Computed values

Within scalar-relativistic r2SCAN, the S + Ca system (two neutral atoms in free space) (lowest-lying electronic state obtained) is found to have an energy of the next electron configuration found above the lowest at 0.8 Å separation of 0.57 eV, an energy of the next electron configuration found above the lowest at 0.9 Å separation of 0.29 eV, an energy of the next electron configuration found above the lowest at 1 Å separation of 0.71 eV, an energy of the next electron configuration found above the lowest at 1.1 Å separation of 0.09 eV, an energy of the next electron configuration found above the lowest at 1.2 Å separation of 0.42 eV and an energy of the next electron configuration found above the lowest at 1.3 Å separation of 0.12 eV.